Computed values

formula & case & functional & remark & result \\
\hline
bare α-Al2O3(0001) & F atom (bonded to Cl, and to Al of the surface) of intact adsorbed ClF3, coverage 0.73 per nm² & PBEsol ΔSCF on r2SCAN+rVV10 geometries & its lab check passed, but had no case like this; at best metastable, as a reacted form is lower; less sure, as electrons probably drifted into a level that the hole pulls down & F 1s XPS peak position on a binding-energy scale zeroed at the adsorbate-free surface's vacuum level and calibrated with one measured line 691.23 eV \\
adsorbate-free Si(100) with buckled Si-Si dimers in a p(2×2) arrangement & F atom (bonded to Si of the surface) of reacted SiF4 (split into F3Si (on Si) and F (on Si)), coverage 0.85 per nm² & r2SCAN ΔSCF on r2SCAN+rVV10 geometries & its lab check passed, but had no case like this; other products may be lower & F 1s XPS peak position on a binding-energy scale zeroed at the adsorbate-free surface's vacuum level and calibrated with one measured line 690.51 eV \\
clean (0001) surface of ruthenium & F atom (bonded to 3 Ru of the surface) of the adsorbed product of the step WF6 → WF5* + F*, coverage 0.99 per nm² & r2SCAN ΔSCF on r2SCAN+rVV10 geometries & its lab check passed, but had no case like this; the product may have lower forms & F 1s binding energy (referenced to the Fermi level, calibrated to one measured line) 683.12 eV \\
hydroxylated monoclinic HfO2(-111) surface (2.3 terminal OH/nm², 2.3 bridging OH/nm²) & F atom (in F5W; bonded to W, and to Hf of the surface; F-W 2.10 Å, F-surface Hf 2.13 Å; one of 2 alike) of the adsorbed product of the step O-H* + WF6 → O-WF5* + HF, coverage 0.76 per nm² & HSE06 ΔSCF on r2SCAN+rVV10 geometries & its lab check passed, but had no case like this; the product may have lower forms & F 1s XPS peak position on a binding-energy scale zeroed at the adsorbate-free surface's vacuum level and calibrated with one measured line 689.84 eV \\
dried non-crystalline SiO2 with strained, surface-exposed Si and free OH at an areal density of 1.4 nm⁻² & F atom (in C4F6; bonded to C; F-C 1.31 Å; one of 2 alike) of reacted hexafluorobutadiene (inserted into a surface Si-O bond), coverage 0.69 per nm² & r2SCAN ΔSCF on r2SCAN+rVV10 geometries & its lab check passed, but had no case like this; one small patch, and a learned potential made the glass; the surface is metastable, as it has a lower form; other products may be lower & F 1s XPS peak position on a binding-energy scale zeroed at the adsorbate-free surface's vacuum level and calibrated with one measured line 694.19 eV \\
pristine (010) facet of Pnma NiSi (smallest lattice constant b) & F atom (in C4F6, which has no bond to the surface; bonded to C; F-C 1.30 Å; one of 2 alike) of reacted octafluorocyclobutane (split into C4F6 (with no bond to the surface) and 2 × F (on Si)), coverage 0.89 per nm² & PBEsol ΔSCF on r2SCAN+rVV10 geometries & its lab check passed, but had no case like this; the thin slab distorts; the surface is metastable, as it has a lower form; other products may be lower; a charge-transfer final state, so the main line may lie higher & F 1s binding energy (referenced to the Fermi level, calibrated to one measured line) 688.25 eV \\